Calculated properties

1. Ta2O5 in Pmmn, Cr substituting for Ta, 25% Cr: r2SCAN (remark: doubtful: differences from other cells or methods may come from unequal k-meshes, smearings or other settings) largest single-site spin moment (m_max) 0.893 μ_B